Cl-for-Ti substitution at the (131) twin interface in TiSi2 with the C54 structure, replacing Ti at 3.2 Å from the GB plane, one solute per 0.73 nm² of boundary, axes chosen so that a < b < c / DFT-r2SCAN (remark: not checked against measurements; the solute relaxes over 1 Å off that site) / segregation energy from a substitutional site in bulk TiSi2 (negative if bound): -0.23 eV
otherwise H-covered 4H-SiC(000-1), reaction H(g) + SiH2Cl* → SiH2* + HCl(g) (abstraction by a radical) at a surface C atom, a neighbouring C bears H, 0.98 nm² cell / HSE06-D3(BJ)//r2SCAN+rVV10 with a CCSD(T) cluster correction (remark: not checked against measurements) / adsorption energy before reaction (negative if bound): -0.03 eV / reaction energy (from the separated reactants to the separated products): 0.27 eV / reaction energy (from the separated reactants to the adsorbed products, before desorption): 0.11 eV / desorption energy of the gaseous product: 0.16 eV